Crystal  Symmetry  System  Functional  Remark  Result
Zr2PdZn2  P4/mbm, tetragonal  neutral interstitial H, 30-atom cell  r²SCAN  -  largest shift of a host atom 0.030 Å
CaIrCoSi2  I-4m2, tetragonal  -  r2SCAN-L  -  density of states within about 0.2 eV of the Fermi level 0.329 states/eV per atom
ordered Ru2Ta1.5Nb0.5C3  P1, triclinic  -  PET-OMat-S (machine-learned potential)  -  volume 12.1 Å³ per atom
ordered Hf0.5Ti0.5NiCuGa  P-4m2, tetragonal  -  r²SCAN  -  lattice constant a 4.219 Å; lattice constant c 6.028 Å
ordered Cd0.75Hg0.25Te  Amm2, orthorhombic  -  WC  doubtful: it includes the strain energy of another functional's geometry  formation energy -0.26 eV per atom
AgCoF4  Cmmm, orthorhombic  -  MS-B86bl  not the ground state  largest spin moment on one atom 3.105 μB
Pd6Ga8Al  R-3, rhombohedral  -  PBEsol  -  density of states within about 0.4 eV of the Fermi level 0.263 states/eV per atom; shear modulus (Hill average) 42.21 GPa; Young's modulus (Hill average) 113.7 GPa; elastic constant C11 175.2 GPa; elastic constant C12 87.41 GPa; elastic constant C13 91.76 GPa
Nb2WSe4S2  Cm, monoclinic  -  HSE06+D3(BJ)  doubtful: it includes the strain energy of another functional's geometry  formation energy -0.85 eV per atom
ZrV2O7  Pa-3  In substituting for Zr, 1 in 4  r2SCAN+D3(BJ)-ATM  -  substitution energy 8.27 eV
Cu2SiS3  Cmc21, orthorhombic  substitutional Cd impurity at the Cu site, 1 in 12  HSE06  -  lattice constant a 6.453 Å; lattice constant b 11.04 Å; lattice constant c 6.166 Å; mean distance from the doped site to its 4 nearest neighbours 2.534 Å; change in volume per atom 2.454 %
Rh2Ga2Ge(10-10) surface  P-3m1, trigonal  14.3 Å film  LDA  -  computed band gap 0.00 eV
La5In3  C2/c  neutral In vacancy (next to 2 In and 8 La), 32-atom cell  r²SCAN  -  density of states within about 0.4 eV of the Fermi level 1.075 states/eV per atom
chalcopyrite CdSnAs2  I-42d  Ni substituting for Sn, 1 in 8  r2SCAN+rVV10  doubtful: it includes the strain energy of another functional's geometry  substitution energy 1.56 eV
Ca4MgSe5  R-3m, rhombohedral  neutral vacant Se site (site 3 of 3), 40-atom cell  HSE06  -  computed widest gap near the Fermi level 1.546 eV; computed gap between filled and empty levels 0.867 eV
CaMgF4  P4/mmm  -  LDA  -  electron effective mass 0.53 electron masses
SrPdIn3Ga  Cm, monoclinic  -  PBEsol  -  bulk modulus 60 GPa